DFT-r2SCAN predicts that interstitial Br in cubic Al$_{3}$Sc [Pm$\bar{3}$m] (most stable site, Br takes a site of Al and pushes that atom out, Br next to 9 Al and 4 Sc, host Al displaced off the lattice sites) has a closest Br-Al contact of 2.77 Å, a closest Br-Sc contact of 2.92 Å and a Br–vacancy distance (vacancy on the nearest ideal Al site) of 0.43 Å.